r2SCAN+rVV10 predicts that CrGeSe4 (space group C2/m) has a (ρλ)_max (worst transport axis) of 133 ×10⁻¹⁶ Ω m². r2SCAN gives triclinic Ag₁₃In₂ (space group P1̄) a (ρλ)_max (worst transport axis) of 12.9 ×10⁻¹⁶ Ω m².